HSE06 (partly with r²SCAN force constants) + T-matrix predicts that Pt_i in zinc-blende gallium(III) arsenide (neutral charge state) (remark: not checked against measurements; rough, as an atom is too loosely held to be harmonic) has a lowest resonance frequency of phonon scattering from scattering phase shifts, sharp and broad resonances alike of 0.79 THz. PBEsol predicts that B at the Σ19(331)[1-10] STGB in fcc Cu (Γ = 1/1.11 atoms/nm²) (remark: only its sign in r2SCAN was checked against measurements) has a Δ(2γ_int) per solute atom in the Rice-Wang model, solute in the as-cleaved position (negative = embrittling) of 1.01 eV. LDA on r²SCAN+rVV10 geometries predicts that an Al_Zr + V_O complex at the (010)-plane 180° domain wall in Pca2₁ orthorhombic ZrO2 (Pbca-type DW (tetragonal-mode reversal, no polar-layer shift), charge state +1, complex at (0, 0, 0) and (-0.25, -0.25, -0.25) of the nonpolar parent, 3-coordinate O site, 54 Å² of DW per complex) (remark: not checked against measurements; the defect partly reverses its neighbours; the defect changes its form as the wall passes; uncorrected for its images' field, which can attract the wall) has a defect energy offset between the two domains, magnitude of 0.335 eV. DD-PBE0 on HSE06 geometries gives Au on Ge's site in diamond-cubic Ge (Fd-3m) (at the measured lattice, charge 0, spin 1/2, about Cs symmetry, nucleus: Ge with 4 Ge at 2.45 to 2.49 Å, 4.55 Å from the atom with the most spin, mean of 2 alike) (remark: sensitive to the k-mesh; rough, as it's sensitive to the k-mesh; the isotropic part lacks core polarization) an isotropic component of the germanium-73 hyperfine tensor of -3.92 MHz and a ⁷³Ge axial hyperfine parameter b (defined by A∥ = a + 2b) of -0.95 MHz. PBEsol predicts that N solute at the fcc Rh Σ5 (001) twist boundary (areal solute density 1.38 atoms/nm²) (remark: the same calculation in r2SCAN missed its lab check) has a lowest segregation energy E_seg,min with respect to the most stable solute site in bulk Rh (negative if bound) of -0.96 eV. HSE06 gives S_O in zincite (zinc(II) oxide) (energetically preferred configuration in each charge state) (remark: not checked against measurements) an algebraically smallest eigenvalue of P_ij, the elastic dipole tensor, in the 0 charge state (positive if the crystal expands) of 11.0 eV, a P_2 (q = 0), elastic dipole tensor eigenvalue with P_1 ≤ P_2 ≤ P_3 (positive for expansion) of 11.0 eV and a P_1 in the 0 charge state (elastic dipole principal values ordered P_1 ≥ P_2 ≥ P_3, positive for dilatation of the crystal) of 11.4 eV. r²SCAN on r²SCAN+rVV10 geometries gives a C atom (in C2H5Ga; bonded to 3 H and C) of the adsorbed product of the step O-H* + O-GaEt2* → (O)2GaEt* + C2H6 (earlier: GaEt3 binds at O-H and loses Et as C2H6) on β-phase Ga2O3 (010) facet with a hydroxyl layer of 5.8 terminally bound and 5.8 bridge-bonded OH per nm² (surface coverage 0.73 nm⁻²) (remark: the product may have lower forms) a Bader charge on C in the ground state of 0.05 e, a C Bader charge (core-hole state, incl. hole charge) of -1.10 e and a Bader electrons gained by the adsorbate upon core-hole creation (overestimates the charge transfer) of 0.12. DD-r²SCAN predicts that Cr_Ti in anatase titania (μ_tot(q = +1) = 1 μB, μ_tot(q = 0) = 2 μB) (remark: such values missed their lab check) has a lattice relaxation energy in charge state +1, starting from the relaxed structure of charge state 0 of 1.01 eV, a HR factor, q = +1, starting at the q = 0 geometry of 22, an effective phonon frequency ħΩ for charge state +1 in the +1/0 configuration coordinate diagram of 39 meV, a lattice relaxation energy in charge state 0, starting from the relaxed structure of charge state +1 of 1.26 eV, a HR factor, q = 0, starting at the q = +1 geometry of 28 and an effective phonon frequency ħΩ for charge state 0 in the +1/0 configuration coordinate diagram of 40 meV. optB88-vdW//rev-vdW-DF2 gives the reaction Al(CH3CH(CH2)CH3)3* → Al(CH3CH(CH2)CH3)2* + CH3CH(CH2)CH3* on Al/Sc-terminated Al3Sc(111) precovered with 5.4 I per nm² (2.03 nm² cell) (remark: the same calculation in rev-vdW-DF2 missed its lab check on clean surfaces' barriers; the saddle has no imaginary mode on a rigid slab; it binds differently on the clean surface) a transition-state destabilization relative to the clean surface, both energies referenced to the gas (positive = less stable) of 1.29 eV. RPBE//r²SCAN+rVV10 predicts that the etch step (*O)Si(OH)3 + H2O(g) + NH3(g) → *OH + NH3(g) + Si(OH)4(g) (H2O breaking the last Si-O back bond, with NH3 as the proton's relay; once the site has reacted with 1 H2O) on hydroxylated (0001) surface of α-quartz SiO2 with 9.7 geminal Si-OH groups per nm² (cell area 1.44 nm²) (remark: r2SCAN+rVV10 missed its lab check on barriers; other bonds change too) has a reverse barrier from the adsorbed products of 0.92 eV. HSE06 predicts that V_O near the interfaces of SiO2 on polar-terminated Al0.25Ga0.75N (4.7 Å into amorphous SiO2 from interface 2 (N face, (000-1), of Al0.25Ga0.75N), site bonded to 2 Si) (remark: one site in one model; its rebonding leaves an atom further out short of a bond) has a total spin magnetisation in charge state +1 of 1 μB, a shortest Si-Si distance across the vacancy in charge state +1 of 4.06 Å and a Hirshfeld spin population of the most spin-polarized atom, Si, charge state +1 of 0.65 μB. LC-ωPBE gives an O₂Si≡Si• centre near the SiO2/Si(111) interface (1.4 Å into the amorphous SiO2 from interface 1, total charge 0, reaction: Si• + HCl → Si-Cl + H) (remark: one path at one site in one model; the released atom ends up bonded, not free; an end point may not be fully relaxed; more than one step, with one saddle converged; not checked against measurements) an apparent reaction barrier measured from the isolated neutral dangling bond and gaseous HCl of 0.95 eV. RPBE//rev-vdW-DF2 predicts that the reaction TiF4(g) + 3 SiH4(g) → TiSi2(s) + SiF4(g) + 6 H2(g) (remark: this method missed its lab check, putting depositions too far uphill) has an electronic energy of reaction of -0.51 eV, a Gibbs free energy of reaction at 200 °C and 1 bar partial pressure of each gas of -1.91 eV, a Gibbs free energy of reaction at 300 °C and 1 bar partial pressure of each gas of -2.17 eV and a Gibbs free energy of reaction at 400 °C and 1 bar partial pressure of each gas of -2.44 eV. rev-vdW-DF2 predicts that the reaction Ni(EtCp)2* → Ni(EtCp)* + (EtCp)* on Ni/Si-terminated NiSi(010) (axes b < a < c) (remark: this method missed its lab check; DFT didn't follow the whole path) has an E_a from the adsorbed reactant of 1.26 eV and a transition-state level on the energy profile, with the gas-phase reactant as zero of -1.13 eV. r²SCAN+rVV10 predicts that the reaction Ga(CH3)3(g) → Ga(CH3)2* + CH3* (dissociative adsorption; Ga(CH3)2 goes to the N atom and CH3 to the Ga atom) at two bonded surface atoms (bare Ga and bare N) on clean GaN(10-10) with its in-plane lattice constants changed by +1.5% (1.35 nm² supercell) (remark: not checked against measurements) has a ΔE_ads before reaction (negative if bound) of -1.61 eV and a reaction energy relative to the separated reactants of -2.52 eV. HSE06 on r²SCAN geometries predicts that an O atom (bonded to 2 Ga and 1 Zn; to 2 Ga and 2 Zn without the defect; 3.60 Å from the defect) at interstitial H (charge +1; as a hydroxyl; nearest metals Zn at 2.4 Å, Zn at 2.4 Å, Zn at 2.6 Å, Ga at 2.7 Å and Zn at 2.7 Å) in amorphous oxide of Ga and Zn in the atomic ratio 1:1 (remark: such values missed their lab check; a learned potential made the glass; includes a lasting rearrangement of the glass) has a ¹⁷O C_Q of 4.52 MHz. RPBE-D3//r²SCAN+rVV10 predicts that HBr on Si(111) terminated by one OH group per surface Si atom (coverage 0.87 per nm², reacted: split into Br (unbound) and H (on O), 1 Br-H bond opened) (remark: not checked against measurements; an idealized termination; other products may be lower) has an energy of reactive adsorption from the gas phase, negative for exothermic adsorption of -0.46 eV. G0W0@ωB97X-D3(BJ)//ωB97X-D3(BJ) predicts that gaseous GaPhCl2 (name: dichloro(phenyl)gallium) (remark: not checked against measurements) has a binding energy of occupied level 2 counted down from the HOMO, degenerate levels counted once of 10.9 eV, a binding energy of occupied level 3 counted down from the HOMO, degenerate levels counted once of 11.6 eV, a binding energy of occupied level 4 counted down from the HOMO, degenerate levels counted once of 12.2 eV, a binding energy of occupied level 5 counted down from the HOMO, degenerate levels counted once of 12.3 eV, a binding energy of occupied level 6 counted down from the HOMO, degenerate levels counted once of 12.7 eV and a binding energy of occupied level 7 counted down from the HOMO, degenerate levels counted once of 13.0 eV. r²SCAN on HSE06 geometries predicts that the Mg_Hf–F_O pair in polar orthorhombic hafnium dioxide (Pca21, #29) (charge 0, spin 1/2, on the O site with 3 Hf at a mean 2.10 Å, about C1 symmetry, nucleus: O with 1 Mg at 2.10 Å and 2 Hf at 2.24 to 2.27 Å, with the most spin) (remark: this charge is never the stable one; the electron may be partly the host's own; in a test radical the isotropic part was over 25% off the all-electron value) has a ¹⁷O hyperfine coupling (A_xx + A_yy + A_zz)/3 of -92.5 MHz and an anisotropic ¹⁷O hyperfine coupling constant b (A∥ = a + 2b) of -115 MHz. PBEsol on HSE06 geometries gives Fe_Zr in baddeleyite (zirconium oxide) (charge -2, spin 2, about C1 symmetry, nucleus: Zr with 7 O at 1.96 to 2.34 Å, 3.87 Å from the atom with the most spin) (remark: hardly checked against measurements for such a metal; the isotropic part is numerically unsure by about 3 MHz; the isotropic part lacks core polarization) an isotropic component of the ⁹¹Zr hyperfine tensor of -2.71 MHz. harmonic transition-state theory on rev-vdW-DF2 gives the reaction Cu(hfac)2* → Cu(CF3C(O)CC(CF3)O)(hfac)* + H* on Al-terminated θ-CuAl2(001) precovered with 1.6 CH3CH(CH2)CH3 per nm² (1.83 nm² cell, hfac: hexafluoroacetylacetonate) (remark: this method missed its lab check on clean surfaces' barriers; the surface itself rearranges; an adsorbed state may be short-lived; it may split as it lands; the layer has a lower arrangement that the search missed; the layer rearranges into a lower form than its reference; may be too fast, as any rise to the separated fragments isn't counted) a log10 of the forward rate constant in s⁻¹ at 200 °C of -9.1, a log10 of the forward rate constant in s⁻¹ at 300 °C of -5.2 and a log10 of the forward rate constant in s⁻¹ at 400 °C of -2.5. RPBE on r²SCAN+rVV10 geometries gives Re single atom on free-standing 1L h-BN with a four-atom vacancy cluster (one N plus three neighbours) terminated by 6 H, one per rim atom (remark: the same calculation in r2SCAN+rVV10 missed its lab check; a lower state that displaces an atom of the sheet isn't counted) a binding strength at the deepest site, measured from the isolated atom (positive if bound) of -0.16 eV and an energy at the most stable site relative to an adatom on the pristine sheet of -0.01 eV. harmonic transition-state theory on rev-vdW-DF2 predicts that the reaction Ni(CH2CHCH2)(Cp)* → Ni(CH2CHCH2)* + (Cp)* on Ni-terminated δ-Ni2Si(100) (axes b < a < c) precovered with 13.4 Si per nm² (supercell area of 1.05 nm²) (remark: this method missed its lab check on clean surfaces' barriers; the surface itself rearranges; DFT didn't follow the whole path; may be too fast, as any rise to the separated fragments isn't counted) has a log10 of the forward rate constant in s⁻¹ at 200 °C of 8.2, a log10 of the forward rate constant in s⁻¹ at 300 °C of 9.0 and a log10 of the forward rate constant in s⁻¹ at 400 °C of 9.6. PBEsol on HSE06 geometries predicts that Ta_Al in α-aluminium oxide (R-3c, #167) (charge -1, spin 3/2, about C3 symmetry, nucleus: Ta with 6 O at 2.11 to 2.16 Å, part of the defect and with the most spin) (remark: transition-metal guests' couplings missed their lab check; the orbital term is left out, and may be large; the isotropic part lacks core polarization) has an A_dip(¹⁸¹Ta) (A∥ = A_iso + 2A_dip) of 0.33 MHz.